Computed values

Hf2S2TeSe in P3m1, No. 156, m/n superlattice, m = 1, n = 1 by rev-vdW-DF2 -> average volume per atom 25 Å^3/atom
Mo2TeSSe2 in R3m, No. 160, m/n superlattice, m = 1, n = 1 by PBE+D3(BJ) -> elastic stiffness constant C33 59.47 GPa, elastic stiffness constant C44 23.53 GPa, Voigt-Reuss-Hill Poisson ratio ν_VRH 0.207
HfZrC2 in P-6m2, No. 187 by MACE-MPA-0 (machine-learned potential) -> average volume per atom 13 Å^3/atom
Zr3CN in R32 by DFT (PBEsol) -> average volume per atom 15 Å^3/atom
W2TiRuIr4 in Pmm2, 2 + 2 superlattice by PET-MAD-S 1.6 (machine-learned potential) -> average volume per atom 15 Å^3/atom
EuCd2As2 in P-3m1 by DFT (PBE) -> average volume per atom 26 Å^3/atom
Ga2NP in P3m1, No. 156 by DFT (PBE) -> average volume per atom 16 Å^3/atom
PbSb2Te4, two-dimensional crystal, bilayer, 0° twist, Te atop Sb by HSEsol -> calculated energy gap 0.7 eV
ZrTiBr2, sheet, two layers, parallel, Br over a hollow by LDA (VWN) -> calculated energy gap 0.0 eV
hexagonal yttrium oxide in P-3m1, No. 164 by DFT (r2SCAN) -> CBM effective mass 0.78 m₀
platinum diselenide, two-dimensional crystal, bilayer, 0° twist, Se over deeper-lying Se by PBE+D3(BJ) -> adhesion energy between the two layers 0.565 J m-2
GaAlSbAs in Pc, No. 7, m/n superlattice, m = 2, n = 2 by LAK -> CBM effective mass 0.07 m₀